Calculated properties

crystal & space group & method & result \\
\hline
AcAgS2 & P21/c & r2SCAN & average Bader volume of Ag 20.6 Å3; average Bader volume of Ac 24.0 Å3; average Bader volume of S 26.7 Å3 \\
monoclinic Al2Zn12Mg5 & C2/m & r2SCAN & average Bader volume of Mg 7.1 Å3; average Bader volume of Zn 21.3 Å3; average Bader volume of Al 13.6 Å3 \\
TiCr5 & Cmmm & r2SCAN & average Bader volume of Ti 10.8 Å3; average Bader volume of Cr 14.2 Å3 \\
C20H24CdCl2N4O10 & P-1 & r²SCAN+rVV10 & average Bader volume of N 12.6 Å3; average Bader volume of H 5.8 Å3; average Bader volume of Cd 15.5 Å3; average Bader volume of C 9.5 Å3; average Bader volume of O 16.9 Å3; average Bader volume of Cl 5.4 Å3 \\
orthorhombic Pd2Y5Te2 & Cmce & r²SCAN+rVV10 & average Bader volume of Y 17.3 Å3; average Bader volume of Pd 33.0 Å3; average Bader volume of Te 41.3 Å3 \\
cubic Al2Ni6Tm3 & Im-3m & r2SCAN & average Bader volume of Tm 17.0 Å3; average Bader volume of Ni 16.2 Å3; average Bader volume of Al 10.5 Å3 \\
monoclinic YBa2Se3 & C2/m & r²SCAN+rVV10 & average Bader volume of Ba 28.0 Å3; average Bader volume of Y 16.7 Å3; average Bader volume of Se 37.5 Å3 \\
monoclinic C19H12INO & P21 & r²SCAN+rVV10 & average Bader volume of C 10.8 Å3; average Bader volume of H 6.5 Å3; average Bader volume of O 16.6 Å3; average Bader volume of N 9.5 Å3; average Bader volume of I 45.8 Å3 \\